compound; symmetry; case; functional; E_vac − E_F [eV]
orthorhombic CoSiZr (001); Pnma, orthorhombic; film thickness 7.0 Å; r²SCAN; 3.37